| crystal | space group | method | remark | ZrW₂Mo₃N₆–ZrW₂Cr₃N₆ mixing energy (P312 endmembers as reference) [meV/atom] |
|---|---|---|---|---|
| trigonal ZrW₂Cr₂MoN₆ | No. 149 | MS-PBEl | doubtful: the cell and its end members may not have kept one structure | 49.92 |